Calculations on a-Ga₂O₃ with interstitial O (site optimized at q = 0 to a peroxide unit, with Ga neighbors 1.95 and 2.10 Å from one O and 1.93 and 2.01 Å from the other) with r2SCAN (remark: a learned potential made the glass; not checked against measurements, and a related check on crystals missed; one site in one model) yield a (0/-2) charge transition level above the VBM of 1.08 eV.